rutile SnO2 in P42/mnm, Re on Sn's site, charge +2, spin 1/2, about D2h symmetry, nucleus: Sn with 6 O at 2.04 to 2.17 Å, 3.76 Å from the atom with the most spin, mean of 4 alike by HSE06 (remark: the isotropic part lacks core polarization) -> isotropic ¹¹⁹Sn hyperfine coupling a -87.5 MHz, axial ¹¹⁹Sn hyperfine coupling b (A∥ = a + 2b) -5.08 MHz